Computed values

HSE06 run on monoclinic HfO2 in P21/c, Ba on Hf's site next to La on Hf's site (remark: the host may rearrange around Ba_Hf–La_Hf(0); the host may rearrange around Ba_Hf(+1); a lower state of Ba_Hf(+1) may be missing; the host may rearrange around La_Hf(+2)) finished: pair binding energy (positive if bound) for Fermi level at the host's own trapped hole's level = -0.58 eV
r2SCAN run on low quartz (silicon dioxide), nearest-neighbor S_O–H_i pair (remark: the host may rearrange around S_O–H_i(+2)) finished: pair binding energy (positive if bound) for (S_O-H_i)^2+ formed from S_O^+ + H_i^+ = -0.99 eV
PBE0 run on monoclinic HfZrO4 (hafnium zirconate) in Pc, #7, nearest-neighbor La_Hf–Si_Hf pair, chemically ordered alloy (remark: some electrons of La_Hf–Si_Hf(-3) may be the host's own; some electrons of Si_Hf(-2) may be the host's own) finished: pair binding energy (positive if bound) for (La_Hf-Si_Hf)^3- formed from La_Hf^- + Si_Hf^2- = -0.02 eV
r2SCAN run on zinc-blende gallium(III) phosphide, nearest-neighbor Mg_Ga–Mg_Ga pair finished: pair binding energy (positive if bound) for (Mg_Ga-Mg_Ga)^2- formed from Mg_Ga^- + Mg_Ga^- = -0.33 eV
r2SCAN run on monoclinic InGaZnO4 (indium gallium zinc oxide) in P2/m, #10, nearest-neighbor Va_Ga–H_i pair, chemically ordered alloy (remark: v_Ga can rearrange into a lower defect) finished: pair binding energy (positive if bound) for (Va_Ga-H_i)^2- formed from Va_Ga^3- + H_i^+ = 2.72 eV
PBE0 run on theta-Al2O3 in C2/m, Si on Al's site next to a vacancy of Al (remark: the host may rearrange around Si_Al–v_Al(0)) finished: pair binding energy (positive if bound) for (Si_Al-Va_Al)^0 formed from Si_Al^+ + Va_Al^- = 0.36 eV
HSE06 run on hexagonal lanthanum(III) oxide, nearest-neighbor Ge_La–Si_La pair finished: pair binding energy (positive if bound) for (Ge_La-Si_La)^2+ formed from Ge_La^+ + Si_La^+ = -0.13 eV, pair binding energy (positive if bound) for (Ge_La-Si_La)^0 formed from Ge_La^- + Si_La^+ = 0.64 eV, pair binding energy (positive if bound) for (Ge_La-Si_La)^2- formed from Ge_La^3- + Si_La^+ = 0.67 eV
HSE06 run on hexagonal gallium(III) nitride, nearest-neighbor Ge_Ga–Zn_Ga pair finished: pair binding energy (positive if bound) for (Ge_Ga-Zn_Ga)^0 formed from Ge_Ga^+ + Zn_Ga^- = 0.52 eV